Q: What does DFT-PBE give for Li_i (q = 0) in wurtzite SiC (36-atom cell, Si-rich growth conditions)?
A: The defect formation enthalpy ΔH_f is 3.25 eV.

Task: estimate the PBE0@PBE result for the (110) surface of beta-Y2Si2O7 (space group C2/m) (16.1 Å film).
Answer: electron affinity 1.32 eV

Q: What does r2SCAN+rVV10 give for O_i (q = 0) in Rb2O6IBr (space group R3m, rhombohedral) (periodic cell with 30 atoms)?
A: The theoretical widest DOS gap near the Fermi level E_F is 1.755 eV and the theoretical ε(lowest unoccupied) − ε(highest occupied) is 1.755 eV.

Q: What does Stillinger-Weber (force field) give for ordered Hg0.5Zn0.5Se (space group P3m1, trigonal)?
A: The Hill shear modulus is 22.50 GPa, the E_Hill is 59.87 GPa, the elastic stiffness constant C11 is 100.4 GPa, the elastic stiffness constant C12 is 47.18 GPa, the elastic stiffness constant C13 is 38.57 GPa and the elastic stiffness constant C33 is 84.47 GPa.